DFT results

optB88-vdW//rev-vdW-DF2 gives the reaction MoO2Cl2* → MoOCl2* + O* on Mo(110) precovered with 8.0 Cl per nm² (1.12 nm² cell) (remark: the same calculation in rev-vdW-DF2 missed its lab check on clean surfaces' barriers; the saddle has no imaginary mode on a rigid slab; the layer rearranges into a higher form than its reference, and a lower one may exist) an energy of the activated complex relative to the reactant in the gas phase of -0.67 eV and a difference in gas-referenced transition-state energy between the covered and clean surfaces (covered − clean) of 4.05 eV.